formula, case, method, remark, d(Co–O) at the TS (bond formed) [Å], d(Co–C) at the TS (bond cleaved) [Å], lower bound on the magnitude of the imaginary frequency at the transition state [cm⁻¹]
"hydroxylated α-Al2O3(0001), with 15.3 bridging OH per nm²", "reaction CoCp(CO)2 → Co(C5H5)(CO)* + CO (neutral ligand's displacement), 1.37 nm² cell", r2SCAN+rVV10, a structure isn't fully relaxed; its electronic state is in doubt, 2.19, 2.43, 132